First-principles data

crystal  space group  case  method  calculated E_gap [eV]
FeMo7  Im-3m, cubic  -  PBE  0.00
SnGeO4  Cmmm, orthorhombic  -  PBEsol  0.92
Fe2Co4InSi  R-3m, rhombohedral  +3% equibiaxial strain in (0001)  PBE  0.00
Ga2ScB3N6  R3  at 3 GPa  r2SCANh  2.30